First-principles data

1. NbSnO4 (P213, cubic): CHGNet 0.3.0 (machine-learned potential) bulk modulus B0 20 GPa
2. La4P3Se (I4/mmm): SevenNet-0 (machine-learned potential) bulk modulus B0 70 GPa